{"compound": "α-AlF3(01-12) at its sixfold-coordinated site", "system": "reaction Al* + 3 F* + 2 CH3COOH(g) → Al vacancy + AlF(CH3COO)2(g) + 2 HF(g) at a top Al atom (originally bonded to 6 F), 1.92 nm² cell", "method": "RPBE//r2SCAN+rVV10", "remark": "r2SCAN+rVV10 missed its lab check on which materials etch", "overall energy of reaction per atom etched [eV]": 3.24}
{"compound": "fluorinated (110) surface of rutile SnO2 bearing 9.3 F atoms per nm²", "system": "reaction Sn* + 4 F* + 2 NMe3(g) → Sn vacancy + SnF4(NMe3)2(g) at a top Sn atom (originally bonded to 5 O and 1 F), 1.29 nm² cell", "method": "HSE06-D3(BJ)//r2SCAN+rVV10", "remark": "not checked against measurements; sensitive to the slab's thickness", "overall energy of reaction per atom etched [eV]": 3.06}
{"compound": "HfF4(100) with one added HfF4 unit", "system": "reaction Hf* + 4 F* + 4 SiH4(g) → HfH4(g) + 4 SiH3F(g) at the added Hf atom (originally bonded to 6 F), 1.52 nm² cell", "method": "ωB97M-V//r2SCAN+rVV10", "remark": "r2SCAN+rVV10 missed its lab check on which materials etch", "overall energy of reaction per atom etched [eV]": 6.76}
{"compound": "β-PbF2(111) slab", "system": "reaction Pb* + 2 F* + HCl(g) → Pb vacancy + PbFCl(g) + HF(g) at a top Pb atom (originally bonded to 7 F), 1.35 nm² cell", "method": "ωB97M-V//r2SCAN+rVV10", "remark": "r2SCAN+rVV10 missed its lab check on which materials etch; may include a rearrangement of the surface; the vacancy's form may be peculiar to r2SCAN+rVV10", "overall energy of reaction per atom etched [eV]": 2.50}
{"compound": "MnCl2(10-14)", "system": "reaction Mn* + 2 Cl* + THF(g) → Mn vacancy + MnCl2(THF)(g) at a top Mn atom (originally bonded to 5 Cl), 1.58 nm² cell", "method": "RPBE//r2SCAN+rVV10", "remark": "not checked against measurements", "overall energy of reaction per atom etched [eV]": 0.48}
{"compound": "GaF3(01-12), fivefold site", "system": "reaction Ga* + 3 F* + 2 Hdmae(g) → Ga vacancy + GaF(dmae)2(g) + 2 HF(g) (dmae = 2-dimethylaminoethoxide) at a top Ga atom (originally bonded to 5 F), 2.01 nm² cell", "method": "r2SCAN+rVV10", "remark": "this method missed its lab check on which materials etch", "overall energy of reaction per atom etched [eV]": 3.30}
{"compound": "F-terminated m-ZrO2(-111) (18.0 F nm⁻²)", "system": "reaction Zr* + 4 F* + DME(g) → Zr vacancy + ZrF4(DME)(g) (DME = 1,2-dimethoxyethane) at a top Zr atom (originally bonded to 6 F; already out on the surface, 6.4 Å from its lattice site), in a rebuilt form of the surface, 1.33 nm² cell", "method": "RPBE//r2SCAN+rVV10", "remark": "not checked against measurements; the surface has many rebuilt forms, and lower ones may exist; the surface is metastable, as it has a lower form", "overall energy of reaction per atom etched [eV]": 0.45}
{"compound": "InF3(01-12) facet", "system": "reaction In* + 3 F* + N2H4(g) → In vacancy + InF3(N2H4)(g) at a top In atom (originally bonded to 6 F), 1.17 nm² cell", "method": "RPBE//r2SCAN+rVV10", "remark": "not checked against measurements", "overall energy of reaction per atom etched [eV]": 2.18}
{"compound": "bulk LaF3", "space_group": "P-3c1", "system": "etch reaction LaF3(s) + 2 NH3(g) → LaF(NH2)2(g) + 2 HF(g)", "method": "rev-vdW-DF2//r2SCAN+rVV10", "remark": "only r2SCAN+rVV10 has a lab check's verdict", "overall energy of reaction per atom etched [eV]": 7.02}
{"compound": "CuCl2(001)", "system": "reaction Cu* + 2 Cl* + H2O(g) → Cu vacancy + CuCl(OH)(g) + HCl(g) at a top Cu atom (originally bonded to 4 Cl), 1.67 nm² cell", "method": "r2SCAN+rVV10", "remark": "this method missed its lab check on which materials etch; a lower magnetic state may exist", "overall energy of reaction per atom etched [eV]": 4.32}
{"compound": "SnF4(001) facet", "system": "reaction Sn* + 4 F* + 2 SiH4(g) → Sn vacancy + SnH2F2(g) + 2 SiH3F(g) at a top Sn atom (originally bonded to 6 F), 1.65 nm² cell", "method": "r2SCAN+rVV10", "remark": "this method missed its lab check on which materials etch", "overall energy of reaction per atom etched [eV]": 2.81}
{"compound": "fluorinated (111) surface of cubic bixbyite Y2O3, 3.1 F atoms/nm²", "system": "reaction Y* + 3 F* + 2 HCOOH(g) → Y vacancy + YF(HCOO)2(g) + 2 HF(g) at a top Y atom (originally bonded to 3 O and 3 F), 1.94 nm² cell", "method": "rev-vdW-DF2//r2SCAN+rVV10", "remark": "r2SCAN+rVV10 missed its lab check on which materials etch", "overall energy of reaction per atom etched [eV]": 7.38}
{"compound": "fluorinated anatase TiO2(101) surface bearing 10.3 F per nm²", "system": "reaction Ti* + 4 F* + 2 H(Me2amd)(g) → Ti vacancy + TiF2(Me2amd)2(g) + 2 HF(g) (Me2amd = N,N'-dimethylacetamidinate) at a top Ti atom (originally bonded to 4 O and 2 F), 1.16 nm² cell", "method": "ωB97M-V//r2SCAN+rVV10", "remark": "r2SCAN+rVV10 missed its lab check on which materials etch", "overall energy of reaction per atom etched [eV]": 4.51}